First-principles data

r²SCAN+rVV10 predicts that a polar o-phase (Pca21) ZrO2 (101) film with 8 layers of metal ions and vacuum on both sides (polar axis c, with 5 H2O taken up on each face per 37 Å² cell) (remark: not checked against measurements; it may have no barrier to the lower form; only metastable) has an average M–O_3c bond length on the positive polar face of 2.10 Å, an average Bader charge of O_3c on the P+ surface of -1.32 e, an avg. OH–cation bond length (OH bound to 1 cation, positive polar face) of 2.13 Å, a mean Bader charge of OH ligands bound to 1 cation on the face at the positive end of the polarization of -0.70 e, an average cation–OH bond length for 2-fold coordinated OH on the positive polar surface of 2.17 Å and an average QTAIM charge of OH with 2 cation neighbors at the surface with positive polarization charge of -0.69 e.